First-principles data

| Crystal | Symmetry | Case | Method | Result |
|---|---|---|---|---|
| Hg2Zn6S6TeSe | Imm2 | (001) in-plane biaxial strain of -1.6% | r2SCAN | mh* (harmonic average over directions) 0.292 m₀; strain energy 2.792 meV atom⁻¹; ⟨σ∥⟩ (tension positive) -1.214 GPa |
| Au2SiSe3 | Cc | - | AK13 | mh* (harmonic average over directions) 0.737 m₀ |